formula & space group & functional & remark & highest Γ-point phonon frequency [cm-1] \\
\hline
triclinic SrCuAgGeS₃Se & P1 & DFT-HSE06 & doubtful: this method may have relaxed the cell to another structure than the given one; without LO-TO splitting & 403 \\